CsLiMnTe2 [I-4m2], -0.8% biaxial strain in the (001) plane by SevenNet-0 (machine-learned potential) (remark: not the ground state) -> lowest optical phonon frequency at Γ (imaginary shown as negative) 32.60 1/cm